{"formula": "rhombohedral Ga₄AlP₄As", "sg": "R3m", "case": "(112̄0) surface, 5.8-Å-thick slab", "xc": "DFT (PBEsol)", "ionization energy [eV]": 5.38}
{"formula": "HgMgSeTe", "sg": "R3m", "case": "(11-20) surface, 6.7 Å film", "xc": "DFT (PBE)", "ionization energy [eV]": 5.37}
{"formula": "hexagonal CaFCl", "sg": "P6₃/mmc", "case": "(112̄0) surface, 5.9-Å-thick slab", "xc": "DFT (PBE)", "ionization energy [eV]": 6.71}
{"formula": "orthorhombic Nb₂O₅", "sg": "Pmmn", "case": "(010) surface, 6.4-Å-thick slab", "xc": "r2SCAN+D3(BJ)", "ionization energy [eV]": 6.08, "lab value": "Nb2O5 (phase not stated): ionisation energy = 7.79 eV"}
{"formula": "monoclinic SnGe", "sg": "P2₁/m", "case": "(010) surface, H-passivated thin film, t = 6.6 Å", "xc": "DFT-LDA", "ionization energy [eV]": 4.69}
{"formula": "MgZn₂O₃", "case": "(010) film, around 15 Å thick, {110} surface in the parent cubic setting, substitutional Co on the outermost Zn sites", "xc": "r2SCAN meta-GGA", "ionization energy [eV]": 5.31}
{"formula": "GaAlS3", "sg": "C2/m", "case": "(001) surface, 13.5 Å film", "xc": "PBE+D3", "ionization energy [eV]": 6.49}
{"formula": "rhombohedral SnSb₂Te₄", "sg": "R3̄m", "case": "sheet, 1 ML", "xc": "TPSS", "ionization energy [eV]": 4.87}